{"formula": "ordered In0.5Ga0.5Se", "case": "freestanding sheet, bilayer, one layer rotated by 180°, Se at the hollow site", "xc": "PET-MAD-S 1.6+D3(BJ) (machine-learned potential)", "binding energy of the two layers [J/m²]": 0.281}